Computed values

Q: What does SOGGA give for ordered Ta0.5Nb0.5Au4 [#65]?
A: The volume per atom is 17 Å^3/atom.